Calculated properties

According to PBEsol ΔSCF on r2SCAN geometries, the (Si(In) + v(In)) complex in CuAu-I ordered In0.5Ga0.5As (space group P-4m2) (In and Ga in alternate (001) planes (the real alloy is mostly random), charge -2, atom: As with 2 Ga at 2.45 Å and 1 In at 2.61 Å, 2.2 Å from the defect) (remark: such values missed their lab check; one k-point can split like atoms by about 0.3 eV) has a core-level As 3d binding-energy shift (relative to the perfect crystal) of -0.86 eV.